DFT-PBEsol gives cubic ordered W₀.₆₂₅Mo₀.₃₇₅ in Im3̄m a volume of 15.6 A^3/atom.
LC-ωPBE+SOC gives rhombohedral PbCaAg₂Br₆ in R3 a volume of 30.9 A^3/atom.
vdW-DF3-opt1 gives HgMgSe2 in Pmc21 (+1.2% biaxial strain in the (001) plane) a volume of 28.1 A^3/atom.
DFT-r2SCAN predicts that MgCu2SnTeSe3 in Cm has a volume of 25.4 A^3/atom.
HSE12 predicts that rhombohedral Cu₄CaP₂ in R3̄m has a volume of 15.1 A^3/atom.
DFT-r2SCAN predicts that orthorhombic Al₃MgBa in F222 has a volume of 25.2 A^3/atom.
MACE-MPA-0+D3(BJ) (machine-learned potential) predicts that trigonal InSiTe₃ in P3̄1m (ε_biax = +0.8% in the (0001) plane) has a volume of 31.1 A^3/atom.
DFT-HSE06 gives orthorhombic Sn₄AuAgMg₂Ba₄ in Imm2 a volume of 33.8 A^3/atom.